First-principles data

HSE06 hybrid DFT gives Se at a substitutional site (Se_Te) in trigonal Te (P3_121, trigonal) a minimum Se–Te interatomic distance in charge state 0 of 2.59 Å and an off-centre displacement of the Se atom at charge 0 of 0.20 Å.

optB88-vdW//rev-vdW-DF2 gives SiCl2I* → SiClI* + Cl* on the Si-terminated Mo3Si(110) surface (remark: the same calculation in rev-vdW-DF2 missed its lab check) an energy barrier for the surface reaction from the adsorbed initial state of 0.34 eV.

ωB97M(2)//PBE0-D3(BJ) gives the gas-phase reaction Co(Me-amd)2 → Co(Me-amd)(CH3) + CH3NCNCH3 (Me-amd: N,N'-dimethylacetamidinate) (remark: the same calculation in ωB97M-V missed its lab check on main-group barriers; the saddle lies below the separated products; a ground state's spin is unsure; a bond opens before this saddle, over an unknown barrier) an activation enthalpy at 298 K (one step) of 236.6 kJ mol⁻¹.

HISS gives antisite N on the Al sublattice (N_Al) in AlN (net spin 0 μB at charge 0 and 1 μB at charge -1, in a metastable form at charge 0) (remark: a lower electronic state was found; such values missed their lab check) an E(q = 0, R_eq of q = -1) − E(q = 0, R_eq of q = 0) of 1.32 eV, a Huang–Rhys factor S for relaxation in charge state 0 from the geometry of charge state -1 of 23, a ħω_eff, charge state q = 0, along the 0/-1 configuration coordinate of 52 meV, an E(q = -1, R_eq of q = 0) − E(q = -1, R_eq of q = -1) of 1.34 eV, a Huang–Rhys factor S for relaxation in charge state -1 from the geometry of charge state 0 of 24 and a ħω_eff, charge state q = -1, along the 0/-1 configuration coordinate of 52 meV.

transition-state theory on PBE0-D3(BJ) predicts that the gas-phase reaction AlH3 + HF → AlH2F + H2 (remark: not checked against measurements; the reactants first form a complex; the barrier from the reactants' complex may be much higher) has a log10 of the effective first-order rate constant in s⁻¹ for 100 Pa of coreactant at 400 °C of 6.8.

ωB97X-D3(BJ) predicts that gaseous Ru(MeCp)H⁺ (doublet, cation of: hydrido(methylcyclopentadienyl)ruthenium) has a center-to-ligand d_min(Ru–C) of 2.090 Å, a longest center-to-ligand Ru–C distance of 2.289 Å, a center-to-ligand Ru-H separation of 1.588 Å and a H-Ru-MeCp angle of 114 degrees.

HSE06 ΔSCF on r2SCAN+rVV10 geometries gives an O atom (bonded to C; one of 5 alike) of intact adsorbed dicobalt hexacarbonyl tert-butylacetylene on bare non-crystalline InGaZnO4 (coverage 0.86 per nm²) (remark: its lab check passed, but had no case like this; one small patch, and a learned potential made the glass; less sure, as electrons probably drifted into a level that the hole pulls down) an O 1s core-level binding energy (CLBE, from the surface's pre-adsorption vacuum level, aligned to one measured peak) of 539.44 eV and an O 1s core-level shift with respect to the substrate line of 3.39 eV.

r2SCAN+rVV10 gives a 4-atom Ru cluster on monolayer WS2 (unreacted with the surface) (remark: this method missed its lab check) an energy of the heaped or upright form less the flat-lying form of -0.99 eV.

r2SCAN meta-GGA gives an O atom (bonded to 1 In, 1 Ga and 1 Zn; 3.96 Å from the defect) at interstitial H (charge +1; as a hydroxyl; nearest metals Ga at 2.7 Å, In at 2.8 Å, In at 2.8 Å, In at 2.8 Å and Zn at 2.9 Å) in a-InGaZnO (In:Ga:Zn = 3:1:2) (remark: such values missed their lab check; a learned potential made the glass; includes a lasting rearrangement of the glass) an electric quadrupole coupling constant C_Q of the O-17 nucleus of 2.57 MHz and an electric field gradient asymmetry parameter of 0.59.

r2SCAN+rVV10 predicts that wurtzite AlN with La on 16.7% of the cation sites ((0001) film at +1% biaxial strain, one quasi-random Al40La8N48 cell) has an effective number of nearest neighbors of Al of 3.9, a mean Al bond length of 1.923 Å, an effective number of nearest neighbors of La of 4.1, a mean La bond length of 2.350 Å, an effective number of nearest neighbors of N of 3.5 and a mean N bond length of 1.933 Å.

HSEsol predicts that a pair made of a vacant O site and an Al-for-Sn substitution (Va_O–Al_Sn) in rutile SnO2 (P4_2/mnm, tetragonal) (in its lowest form at each charge) (remark: not checked against measurements) has a lowest eigenvalue of the elastic dipole tensor in charge state +1, with the Fermi level at the VBM (positive for lattice expansion) of -20.8 eV, a P_2 (principal elastic dipole components ordered P_1 ≤ P_2 ≤ P_3, positive = expansive), q = +1, E_F = E_VBM of -8.9 eV and a P_1 in the +1 charge state for E_F = E_v (elastic dipole principal values ordered P_1 ≥ P_2 ≥ P_3, positive for dilatation of the crystal) of 3.8 eV.

r2SCAN molecular dynamics predicts that the recoil ejection of SiH from the surface of (100) face of Si0.5Ge0.5 with a dimer reconstruction of 2×1 periodicity and one chemisorbed hydrogen per dimer atom (kick 25° from the outward normal at a random open azimuth to the group SiH as a whole, which has 3 Si-Ge bonds to the surface and whose Si lies 1.47 Å below the highest atom, 1.22 nm² cell at 0 K, one trajectory after a recoil of 8.095 eV) has a magnetisation integrated within the SiH group's atomic spheres at t = 8.74 fs of 0.00 Bohr magnetons, a magnetisation integrated within the SiH group's atomic spheres at t = 16.92 fs of 0.00 Bohr magnetons, a magnetisation integrated within the SiH group's atomic spheres at t = 29.1 fs of 0.00 Bohr magnetons, a magnetisation integrated within the SiH group's atomic spheres at t = 45.59 fs of 0.00 Bohr magnetons, a magnetisation integrated within the SiH group's atomic spheres at t = 68.07 fs of 0.18 Bohr magnetons and a magnetisation integrated within the SiH group's atomic spheres at t = 100.56 fs of 0.25 Bohr magnetons.